Relaxed structures from a DFT study of a vacancy of Ga next to interstitial H in GaAs (F-43m)

They can include metastable forms and reference structures, such as a clean host or a free molecule. Learned potentials proposed many of the starting structures, and made any amorphous part.

A periodic cell (As108Ga107H, charge -2), relaxed in HSE06:
216
Lattice="0 0 -17.0037 17.0042 0 0 0 -17.0043 0" pbc="T T T"
Ga 5.65 -17.001 -17.002
Ga 0.003 -11.353 -17.001
Ga 11.35 -5.654 -16.997
Ga 14.246 -2.758 -16.925
H 0.638 -16.345 -16.367
As 15.736 -1.256 -15.738
As 7.086 -15.59 -15.59
As 12.784 -15.594 -15.592
As 9.925 -12.758 -15.587
As 15.564 -12.771 -15.614
As 4.26 -12.743 -15.592
As 1.413 -9.916 -15.59
As 7.09 -9.913 -15.587
As 12.753 -9.919 -15.589
As 4.245 -7.077 -15.589
As 9.923 -7.08 -15.589
As 15.587 -7.076 -15.59
As 7.083 -4.25 -15.59
As 1.407 -4.214 -15.597
As 12.768 -4.234 -15.595
As 4.23 -1.439 -15.617
As 9.927 -1.416 -15.59
As 1.514 -15.484 -15.489
Ga 16.9 -2.777 -14.254
Ga 5.668 -14.175 -14.174
Ga 11.358 -14.191 -14.19
Ga 2.829 -11.335 -14.175
Ga 8.505 -11.341 -14.175
Ga 14.175 -11.348 -14.184
Ga 5.662 -8.497 -14.176
Ga 11.337 -8.502 -14.172
Ga 16.999 -8.496 -14.174
Ga 8.501 -5.666 -14.173
Ga 14.166 -5.657 -14.169
Ga 2.809 -5.643 -14.194
Ga 5.653 -2.827 -14.186
Ga 11.346 -2.838 -14.169
Ga 14.221 -0.099 -14.248
Ga 2.854 -0.039 -14.15
Ga 8.507 -0.004 -14.174
Ga 16.965 -14.145 -14.146
As 9.924 -15.588 -12.757
As 15.563 -15.613 -12.772
As 7.084 -12.755 -12.755
As 12.754 -12.759 -12.758
As 4.248 -9.919 -12.755
As 9.919 -9.921 -12.754
As 15.584 -9.921 -12.758
As 1.415 -7.077 -12.76
As 7.082 -7.084 -12.755
As 12.752 -7.085 -12.754
As 9.917 -4.252 -12.754
As 4.243 -4.248 -12.761
As 15.59 -4.246 -12.76
As 1.387 -1.439 -12.774
As 7.081 -1.419 -12.759
As 12.754 -1.413 -12.757
As 4.257 -15.593 -12.747
As 1.412 -12.743 -12.744
Ga 0.002 -17.001 -11.354
Ga 2.818 -2.827 -11.35
Ga 2.829 -14.175 -11.336
Ga 8.506 -14.175 -11.34
Ga 14.175 -14.185 -11.347
Ga 5.666 -11.338 -11.338
Ga 11.341 -11.342 -11.341
Ga 17.001 -11.328 -11.328
Ga 2.828 -8.497 -11.342
Ga 8.501 -8.502 -11.339
Ga 14.17 -8.502 -11.338
Ga 5.661 -5.662 -11.343
Ga 11.337 -5.666 -11.335
Ga 16.996 -5.661 -11.343
Ga 8.501 -2.833 -11.339
Ga 14.167 -2.837 -11.347
Ga 5.674 -0.002 -11.33
Ga 11.341 -0.006 -11.341
As 1.413 -15.59 -9.918
As 7.09 -15.588 -9.914
As 12.753 -15.589 -9.919
As 4.25 -12.755 -9.92
As 9.92 -12.755 -9.92
As 15.584 -12.757 -9.921
As 1.417 -9.913 -9.914
As 7.084 -9.92 -9.92
As 12.753 -9.921 -9.919
As 4.249 -7.084 -9.922
As 9.919 -7.085 -9.919
As 15.587 -7.084 -9.918
As 1.414 -4.25 -9.921
As 7.083 -4.251 -9.921
As 12.754 -4.25 -9.916
As 4.245 -1.419 -9.923
As 9.919 -1.418 -9.918
As 15.588 -1.416 -9.926
Ga 5.664 -14.175 -8.498
Ga 11.339 -14.173 -8.5
Ga 17 -14.175 -8.496
Ga 2.829 -11.341 -8.499
Ga 8.502 -11.339 -8.502
Ga 14.171 -11.339 -8.5
Ga 5.666 -8.502 -8.503
Ga 11.339 -8.501 -8.5
Ga 17.001 -8.497 -8.496
Ga 2.831 -5.666 -8.504
Ga 8.503 -5.665 -8.501
Ga 14.173 -5.663 -8.497
Ga -0.001 -2.828 -8.5
Ga 5.665 -2.833 -8.503
Ga 11.342 -2.83 -8.496
Ga 2.83 -0.004 -8.497
Ga 8.508 -0.002 -8.496
Ga 14.176 -0.001 -8.499
As 4.247 -15.588 -7.08
As 9.925 -15.59 -7.079
As 15.589 -15.591 -7.076
As 1.417 -12.758 -7.08
As 7.084 -12.755 -7.084
As 12.754 -12.756 -7.083
As 4.25 -9.921 -7.085
As 9.92 -9.92 -7.084
As 15.588 -9.919 -7.082
As 1.415 -7.08 -7.081
As 7.085 -7.085 -7.086
As 12.755 -7.083 -7.082
As 4.25 -4.252 -7.087
As 9.922 -4.25 -7.082
As 15.587 -4.245 -7.078
As 1.414 -1.416 -7.078
As 7.086 -1.418 -7.084
As 12.76 -1.417 -7.077
Ga 11.353 -16.998 -5.651
Ga 8.504 -14.173 -5.665
Ga 14.169 -14.172 -5.654
Ga 5.663 -11.342 -5.663
Ga 11.34 -11.337 -5.664
Ga 16.997 -11.345 -5.66
Ga 2.832 -8.502 -5.667
Ga 8.504 -8.501 -5.665
Ga 14.174 -8.498 -5.661
Ga 0.006 -5.654 -5.654
Ga 5.669 -5.666 -5.667
Ga 11.345 -5.66 -5.659
Ga 2.835 -2.838 -5.658
Ga 8.508 -2.83 -5.662
Ga 5.663 -0.006 -5.663
Ga 2.813 -14.192 -5.646
Ga 14.192 -2.814 -5.641
Ga 0 -0.002 -5.637
As 7.085 -15.589 -4.251
As 4.246 -12.759 -4.25
As 1.415 -9.919 -4.251
As 7.085 -9.921 -4.251
As 4.251 -7.086 -4.253
As 7.088 -4.25 -4.25
As 4.247 -1.413 -4.25
As 1.412 -15.594 -4.22
As 12.773 -15.598 -4.231
As 9.921 -12.755 -4.25
As 15.595 -12.763 -4.243
As 12.756 -9.918 -4.248
As 9.922 -7.083 -4.25
As 15.587 -7.077 -4.245
As 1.409 -4.235 -4.236
As 12.76 -4.244 -4.244
As 9.927 -1.417 -4.244
As 15.595 -1.411 -4.215
Ga 14.25 -16.931 -2.754
Ga 16.909 -14.257 -2.775
Ga 5.657 -14.185 -2.829
Ga 11.35 -14.172 -2.835
Ga 14.17 -11.351 -2.834
Ga 2.82 -11.349 -2.829
Ga 8.504 -11.339 -2.833
Ga 0 -8.5 -2.828
Ga 5.666 -8.502 -2.834
Ga 11.343 -8.498 -2.83
Ga 2.834 -5.657 -2.838
Ga 8.508 -5.663 -2.831
Ga 14.192 -5.641 -2.813
Ga 0.079 -2.758 -2.758
Ga 5.657 -2.837 -2.837
Ga 11.363 -2.814 -2.813
Ga 2.757 -0.1 -2.783
Ga 8.505 -0.001 -2.828
As 4.232 -15.613 -1.442
As 9.928 -15.591 -1.415
As 1.39 -12.771 -1.44
As 7.083 -12.757 -1.419
As 12.761 -12.763 -1.409
As 4.246 -9.921 -1.42
As 9.922 -9.919 -1.417
As 15.588 -9.926 -1.416
As 1.413 -7.076 -1.417
As 7.086 -7.083 -1.417
As 12.76 -7.077 -1.417
As 4.244 -4.246 -1.414
As 9.926 -4.245 -1.417
As 15.594 -4.212 -1.411
As 7.078 -1.416 -1.417
As 12.79 -1.411 -1.409
As 15.748 -15.747 -1.256
As 1.267 -1.257 -1.269
Ga 14.229 -14.257 -0.096
Ga 2.75 -2.777 -0.104
Ga 8.508 -14.175 -0.004
Ga 2.858 -14.145 -0.039
Ga 5.676 -11.328 -0.003
Ga 11.345 -11.345 -0.007
Ga 2.83 -8.496 -0.005
Ga 8.508 -8.497 -0.003
Ga 14.176 -8.5 0
Ga 5.66 -5.661 -0.008
Ga 17.002 -5.636 -0.002
Ga 8.504 -2.828 -0.001
Ga 11.367 -0.002 0

A periodic cell (As108Ga107H, charge -1, net moment 1 μB), relaxed in HSE06:
216
Lattice="0 0 -17.0037 17.0042 0 0 0 -17.0043 0" pbc="T T T"
Ga 11.366 -17.001 -16.998
Ga 17 -11.353 -16.999
Ga 11.357 -5.647 -16.997
Ga 2.851 -2.872 -16.972
Ga 8.509 -2.83 -16.999
Ga 14.258 -2.727 -16.927
As 15.773 -1.241 -15.697
As 1.357 -15.619 -15.597
As 7.082 -15.591 -15.59
As 12.788 -15.59 -15.591
As 4.224 -12.776 -15.596
As 9.925 -12.76 -15.587
As 15.567 -12.767 -15.603
As 1.411 -9.92 -15.59
As 7.08 -9.927 -15.589
As 12.752 -9.92 -15.588
As 4.247 -7.083 -15.586
As 9.925 -7.078 -15.589
As 15.586 -7.078 -15.588
As 1.391 -4.238 -15.562
As 7.085 -4.249 -15.587
As 12.783 -4.22 -15.594
As 4.243 -1.413 -15.578
As 9.928 -1.414 -15.588
Ga 5.655 -14.18 -14.178
Ga 11.359 -14.188 -14.187
Ga 16.975 -14.189 -14.184
Ga 2.822 -11.346 -14.177
Ga 8.503 -11.346 -14.176
Ga 14.172 -11.347 -14.18
Ga 5.663 -8.506 -14.174
Ga 11.336 -8.504 -14.173
Ga 17 -8.501 -14.173
Ga 2.822 -5.661 -14.173
Ga 8.503 -5.668 -14.171
Ga 14.167 -5.657 -14.169
Ga 5.664 -2.833 -14.168
Ga 11.348 -2.834 -14.169
Ga 16.913 -2.775 -14.208
Ga 14.232 -0.067 -14.232
Ga 2.786 -0.004 -14.178
Ga 8.507 -0.003 -14.174
As 4.237 -15.594 -12.761
As 9.925 -15.588 -12.76
As 15.565 -15.599 -12.756
As 1.407 -12.765 -12.763
As 7.078 -12.76 -12.76
As 12.752 -12.756 -12.756
As 4.246 -9.927 -12.759
As 9.915 -9.923 -12.756
As 15.582 -9.921 -12.758
As 1.414 -7.086 -12.753
As 7.083 -7.088 -12.756
As 12.751 -7.086 -12.756
As 4.246 -4.251 -12.752
As 9.92 -4.251 -12.756
As 15.586 -4.251 -12.75
As 1.398 -1.437 -12.753
As 7.086 -1.417 -12.754
As 12.766 -1.412 -12.765
Ga 17.002 -17.001 -11.347
Ga 2.825 -14.175 -11.341
Ga 8.503 -14.176 -11.344
Ga 14.169 -14.178 -11.339
Ga 5.666 -11.341 -11.341
Ga 11.337 -11.341 -11.341
Ga 16.996 -11.344 -11.342
Ga 2.83 -8.507 -11.341
Ga 8.501 -8.505 -11.339
Ga 14.169 -8.503 -11.338
Ga 5.666 -5.669 -11.34
Ga 11.336 -5.668 -11.337
Ga 16.999 -5.666 -11.338
Ga 2.825 -2.831 -11.338
Ga 8.505 -2.835 -11.338
Ga 14.165 -2.836 -11.342
Ga 5.662 -0.003 -11.34
Ga 11.348 -0.004 -11.348
As 1.412 -15.589 -9.918
As 7.084 -15.59 -9.923
As 12.75 -15.588 -9.917
As 4.248 -12.757 -9.924
As 9.915 -12.756 -9.923
As 15.582 -12.755 -9.918
As 1.414 -9.925 -9.925
As 7.082 -9.922 -9.922
As 12.75 -9.92 -9.921
As 4.249 -7.089 -9.923
As 9.917 -7.087 -9.92
As 15.585 -7.085 -9.919
As 1.415 -4.253 -9.918
As 7.086 -4.253 -9.922
As 12.75 -4.251 -9.916
As 4.25 -1.42 -9.919
As 9.925 -1.417 -9.925
As 15.584 -1.416 -9.923
Ga 5.666 -14.174 -8.504
Ga 11.333 -14.172 -8.501
Ga 16.999 -14.173 -8.499
Ga 2.83 -11.34 -8.504
Ga 8.501 -11.339 -8.504
Ga 14.167 -11.337 -8.5
Ga 5.666 -8.505 -8.504
Ga 11.337 -8.502 -8.501
Ga 16.998 -8.508 -8.506
Ga 2.832 -5.671 -8.505
Ga 8.503 -5.668 -8.501
Ga 14.17 -5.665 -8.499
Ga 5.671 -2.834 -8.504
Ga 11.337 -2.832 -8.499
Ga 17 -2.833 -8.504
Ga 2.833 0 -8.503
Ga 8.511 0 -8.506
Ga 14.172 0.001 -8.501
As 4.248 -15.586 -7.083
As 9.923 -15.59 -7.079
As 15.585 -15.588 -7.079
As 1.414 -12.752 -7.086
As 7.084 -12.756 -7.086
As 12.749 -12.754 -7.086
As 4.249 -9.922 -7.087
As 9.918 -9.92 -7.086
As 15.585 -9.918 -7.083
As 1.417 -7.093 -7.092
As 7.085 -7.087 -7.086
As 12.753 -7.084 -7.082
As 4.253 -4.255 -7.089
As 9.92 -4.251 -7.082
As 15.584 -4.246 -7.08
As 1.415 -1.416 -7.088
As 7.096 -1.42 -7.09
As 12.753 -1.415 -7.082
Ga 11.351 -16.997 -5.651
Ga 2.821 -14.174 -5.662
Ga 8.504 -14.171 -5.666
Ga 14.164 -14.168 -5.658
Ga 5.666 -11.341 -5.667
Ga 11.336 -11.337 -5.666
Ga 16.997 -11.341 -5.663
Ga 2.831 -8.507 -5.667
Ga 8.503 -8.502 -5.667
Ga 14.169 -8.5 -5.662
Ga 5.67 -5.669 -5.667
Ga 11.342 -5.663 -5.662
Ga 17.001 -5.677 -5.676
Ga 2.833 -2.836 -5.677
Ga 8.511 -2.83 -5.66
Ga 14.175 -2.818 -5.654
Ga 0.003 -0.003 -5.658
Ga 5.68 0.001 -5.68
As 4.246 -12.754 -4.251
As 15.586 -12.755 -4.251
As 1.414 -9.92 -4.251
As 7.085 -9.922 -4.251
As 4.252 -7.088 -4.252
As 1.419 -4.264 -4.265
As 4.265 -1.42 -4.271
As 1.389 -15.563 -4.242
As 7.085 -15.588 -4.249
As 12.774 -15.594 -4.231
As 9.92 -12.755 -4.25
As 12.752 -9.918 -4.249
As 9.921 -7.083 -4.249
As 15.585 -7.079 -4.244
As 7.088 -4.251 -4.249
As 12.757 -4.244 -4.244
As 9.929 -1.415 -4.241
As 15.572 -1.389 -4.233
Ga 2.856 -16.977 -2.885
Ga 16.974 -2.861 -2.869
Ga 8.509 -17.001 -2.828
Ga 5.664 -14.17 -2.833
Ga 11.349 -14.17 -2.834
Ga 16.899 -14.225 -2.773
Ga 2.821 -11.345 -2.828
Ga 8.505 -11.338 -2.833
Ga 14.165 -11.347 -2.835
Ga 5.669 -8.506 -2.832
Ga 11.338 -8.5 -2.83
Ga 16.999 -8.506 -2.83
Ga 2.832 -5.674 -2.833
Ga 8.511 -5.662 -2.829
Ga 14.175 -5.652 -2.818
Ga 5.669 -2.833 -2.832
Ga 11.365 -2.812 -2.812
Ga 14.25 -16.91 -2.741
As 1.524 -1.515 -1.523
As 4.243 -15.585 -1.418
As 9.929 -15.589 -1.414
As 1.389 -12.764 -1.439
As 7.086 -12.756 -1.417
As 12.768 -12.769 -1.41
As 4.246 -9.923 -1.419
As 9.925 -9.925 -1.415
As 15.585 -9.926 -1.416
As 1.414 -7.087 -1.416
As 7.093 -7.089 -1.418
As 12.755 -7.081 -1.414
As 4.259 -4.264 -1.416
As 9.93 -4.241 -1.415
As 15.578 -4.228 -1.393
As 7.086 -1.416 -1.416
As 12.795 -1.399 -1.406
As 15.771 -15.728 -1.242
H 0.633 -0.635 -0.68
Ga 14.238 -14.246 -0.079
Ga 2.772 -14.198 -0.016
Ga 8.508 -14.176 -0.002
Ga 11.349 -11.351 -0.005
Ga 5.656 -11.349 -0.004
Ga 2.832 -8.504 0.001
Ga 8.509 -8.507 -0.001
Ga 14.174 -8.503 0.001
Ga 0.004 -5.655 -0.001
Ga 5.676 -5.677 0.001
Ga 5.659 -0.004 -0.001

A periodic cell (As108Ga107H, net moment 2 μB), relaxed in HSE06:
216
Lattice="0 0 -17.0037 17.0042 0 0 0 -17.0043 0" pbc="T T T"
Ga 11.343 -16.998 -16.997
Ga 17.001 -11.34 -16.997
Ga 2.885 -2.882 -16.982
As 1.342 -15.598 -15.63
As 7.084 -15.586 -15.589
As 12.749 -15.564 -15.592
As 4.239 -12.761 -15.588
As 9.917 -12.749 -15.587
As 15.568 -12.746 -15.591
As 1.415 -9.916 -15.587
As 7.082 -9.921 -15.588
As 12.752 -9.914 -15.587
As 4.251 -7.083 -15.587
As 9.923 -7.079 -15.588
As 15.589 -7.081 -15.589
As 1.415 -4.249 -15.584
As 7.086 -4.248 -15.587
As 12.763 -4.237 -15.588
As 4.252 -1.411 -15.584
As 9.918 -1.412 -15.587
As 15.596 -1.344 -15.625
Ga 2.788 -16.994 -14.209
Ga 8.503 -17.001 -14.169
Ga 14.171 -16.98 -14.189
Ga 5.663 -14.171 -14.174
Ga 11.334 -14.164 -14.17
Ga 16.985 -14.169 -14.191
Ga 2.829 -11.336 -14.173
Ga 8.501 -11.335 -14.171
Ga 14.167 -11.331 -14.17
Ga 0 -8.5 -14.17
Ga 5.667 -8.502 -14.171
Ga 11.338 -8.498 -14.17
Ga 2.834 -5.667 -14.167
Ga 8.505 -5.664 -14.171
Ga 14.174 -5.66 -14.174
Ga 5.669 -2.831 -14.167
Ga 11.339 -2.826 -14.173
Ga 16.999 -2.787 -14.207
As 4.233 -15.587 -12.773
As 9.918 -15.582 -12.752
As 15.578 -15.575 -12.751
As 1.413 -12.757 -12.763
As 7.082 -12.754 -12.754
As 12.75 -12.747 -12.751
As 4.25 -9.92 -12.755
As 9.919 -9.916 -12.753
As 15.585 -9.915 -12.752
As 1.417 -7.083 -12.753
As 7.087 -7.084 -12.756
As 12.756 -7.079 -12.754
As 4.251 -4.248 -12.753
As 9.923 -4.247 -12.755
As 15.59 -4.23 -12.772
As 1.414 -1.41 -12.758
As 7.086 -1.414 -12.753
As 12.759 -1.41 -12.762
Ga 11.342 -16.995 -11.339
Ga 16.999 -16.996 -11.343
Ga 2.827 -14.171 -11.343
Ga 8.5 -14.169 -11.333
Ga 14.166 -14.163 -11.332
Ga 5.666 -11.337 -11.336
Ga 11.336 -11.333 -11.333
Ga 16.998 -11.339 -11.34
Ga 2.833 -8.503 -11.337
Ga 8.503 -8.5 -11.337
Ga 14.172 -8.497 -11.333
Ga 0.002 -5.656 -11.346
Ga 5.67 -5.667 -11.339
Ga 11.34 -5.663 -11.336
Ga 2.832 -2.829 -11.341
Ga 8.506 -2.83 -11.337
Ga 14.174 -2.824 -11.343
Ga 5.658 0.001 -11.346
As 1.414 -15.585 -9.921
As 7.08 -15.588 -9.922
As 12.754 -15.583 -9.915
As 4.248 -12.756 -9.923
As 9.92 -12.753 -9.916
As 15.586 -12.751 -9.915
As 1.417 -9.924 -9.924
As 7.086 -9.919 -9.921
As 12.756 -9.917 -9.916
As 4.253 -7.086 -9.923
As 9.922 -7.083 -9.92
As 15.591 -7.077 -9.921
As 7.089 -4.25 -9.923
As 1.417 -4.246 -9.922
As 12.759 -4.245 -9.923
As 4.249 -1.414 -9.922
As 9.927 -1.414 -9.924
As 15.588 -1.411 -9.921
Ga 2.833 -17.001 -8.503
Ga 8.511 -16.999 -8.504
Ga 14.175 -16.999 -8.498
Ga 5.664 -14.171 -8.5
Ga 11.338 -14.169 -8.494
Ga 17.003 -14.172 -8.498
Ga 2.831 -11.34 -8.501
Ga 8.503 -11.336 -8.501
Ga 14.172 -11.335 -8.494
Ga 5.669 -8.503 -8.503
Ga 11.339 -8.5 -8.501
Ga 17.002 -8.509 -8.504
Ga 2.835 -5.668 -8.508
Ga 8.506 -5.666 -8.503
Ga 14.174 -5.661 -8.5
Ga 0 -2.83 -8.503
Ga 5.671 -2.832 -8.508
Ga 11.343 -2.828 -8.501
As 4.246 -15.586 -7.08
As 9.929 -15.59 -7.075
As 15.59 -15.587 -7.077
As 1.415 -12.755 -7.081
As 7.086 -12.756 -7.086
As 12.759 -12.756 -7.076
As 4.253 -9.923 -7.088
As 9.922 -9.919 -7.084
As 15.593 -9.926 -7.075
As 1.42 -7.091 -7.094
As 7.089 -7.086 -7.088
As 12.759 -7.083 -7.086
As 4.256 -4.253 -7.092
As 9.926 -4.25 -7.088
As 15.589 -4.243 -7.08
As 1.417 -1.414 -7.086
As 7.093 -1.417 -7.094
As 12.758 -1.412 -7.081
Ga 5.68 -17.002 -5.678
Ga 2.825 -14.171 -5.657
Ga 8.506 -14.17 -5.666
Ga 5.669 -11.339 -5.668
Ga 11.34 -11.337 -5.665
Ga 2.834 -8.507 -5.671
Ga 8.506 -8.503 -5.668
Ga 14.173 -8.503 -5.666
Ga 0.001 -5.677 -5.678
Ga 5.672 -5.669 -5.671
Ga 11.342 -5.666 -5.668
Ga 2.838 -2.835 -5.678
Ga 8.51 -2.831 -5.672
Ga 14.174 -2.822 -5.657
Ga 0.005 -0.002 -5.659
Ga 11.357 -17 -5.648
Ga 14.175 -14.172 -5.648
Ga -0.002 -11.354 -5.647
As 7.086 -15.586 -4.251
As 1.417 -9.919 -4.251
As 7.089 -9.923 -4.253
As 4.256 -7.091 -4.256
As 9.926 -7.086 -4.253
As 15.589 -7.083 -4.251
As 1.426 -4.266 -4.267
As 7.094 -4.253 -4.256
As 4.269 -1.423 -4.267
As 9.922 -1.414 -4.251
As 1.401 -15.579 -4.234
As 12.785 -15.596 -4.216
As 4.25 -12.752 -4.25
As 9.925 -12.756 -4.249
As 15.599 -12.782 -4.216
As 12.759 -9.922 -4.249
As 12.756 -4.247 -4.25
As 15.582 -1.398 -4.234
Ga 2.87 -16.98 -2.871
Ga 16.984 -2.867 -2.871
Ga 8.507 -17 -2.832
Ga 5.668 -14.167 -2.833
Ga 11.349 -14.171 -2.831
Ga 2.829 -11.338 -2.833
Ga 8.508 -11.338 -2.834
Ga 14.174 -11.346 -2.831
Ga -0.001 -8.504 -2.832
Ga 5.672 -8.507 -2.835
Ga 11.341 -8.505 -2.834
Ga 2.839 -5.678 -2.837
Ga 8.51 -5.669 -2.835
Ga 14.17 -5.666 -2.833
Ga 5.681 -2.836 -2.837
Ga 11.341 -2.826 -2.834
Ga 14.239 -16.959 -2.743
Ga 16.962 -14.237 -2.742
As 1.534 -1.53 -1.513
As 4.249 -15.58 -1.412
As 9.923 -15.585 -1.416
As 1.408 -12.752 -1.421
As 7.087 -12.753 -1.418
As 12.767 -12.764 -1.41
As 4.249 -9.919 -1.418
As 9.929 -9.927 -1.417
As 15.588 -9.92 -1.416
As 1.418 -7.085 -1.418
As 7.097 -7.094 -1.42
As 12.756 -7.084 -1.418
As 4.278 -4.274 -1.425
As 9.922 -4.246 -1.418
As 15.583 -4.247 -1.412
As 7.088 -1.415 -1.418
As 12.754 -1.405 -1.421
As 15.725 -15.722 -1.213
H 0.667 -0.663 -0.636
Ga 2.797 -14.182 -0.001
Ga 8.505 -14.17 -0.001
Ga 14.216 -14.213 -0.038
Ga 5.663 -11.342 -0.005
Ga 11.349 -11.346 0.001
Ga 2.835 -8.502 0.001
Ga 8.513 -8.51 -0.003
Ga 14.173 -8.502 -0.001
Ga 0.003 -5.666 -0.003
Ga 5.686 -5.683 0.001
Ga 11.344 -5.66 -0.005
Ga 8.505 -2.832 0.001
Ga 14.183 -2.795 -0.003
Ga 5.668 0 -0.003
